First-principles data

Formula & Space group & System & Theory & Remark & Result \\
\hline
non-crystalline Si$_{4}$O$_{5}$N$_{2}$ & - & reaction Si-N + NH3 → Si-NH2 + H-N of one molecule with one Si-N bond, scission of a representative 1.71 Å bond, with 4 N around the attacked silicon and 3 Si around the leaving nitrogen, whose other bonds lie 113° and 129° from it & r2SCAN+rVV10 & not checked against measurements; a learned potential made the glass; other bonds change too & energy of the pre-reaction complex relative to the gas-phase molecule and the bare glass 0.83 eV \\
amorphous In-Ga oxide (In:Ga = 3:1) & - & O atom (bonded to 4 In; 3.95 Å from the defect) at interstitial H (charge +1; as a hydroxyl; nearest metals In at 2.6 Å, In at 2.7 Å, In at 2.8 Å, Ga at 2.9 Å and In at 3.5 Å) & HSE06 on r2SCAN geometries & such values missed their lab check; a learned potential made the glass & nuclear quadrupole coupling constant C_Q of ¹⁷O -3.12 MHz \\
WC & P-6m2 & free-standing 1.26 nm thick (10-10) film, 10 atomic layers, unlike faces with the top one C-terminated & RPBE on rescaled r2SCAN geometries & functionals differ widely on its moments & largest atomic moment, m$_{max}$ 0.05 μ_B; lowest signed atom-resolved magnetic moment (positive along the largest moment) 0.00 μ_B; sum of local magnetic moments per 10-atom cell 0.06 μ_B \\
hydroxylated anatase TiO$_{2}$(001) with 4.7×10¹⁴ cm⁻² terminal OH groups & - & reaction O-H* + O-TiCl3* → (O)2TiCl2* + HCl (later ligand exchange; following O-H* + TiCl4 → O-TiCl3* + HCl; the grafted Ti is bonded to one O and one OH of the surface), 1.28 nm² simulation cell & ωB97M-V//r2SCAN+rVV10 & r2SCAN+rVV10 missed its lab check on barriers & activation energy barrier (E$_{a}$) 0.69 eV; activation energy of the reverse reaction starting from the adsorbed products 0.55 eV; energetic span of the reaction path, desorption included (largest rise from any state to a later one) 0.69 eV \\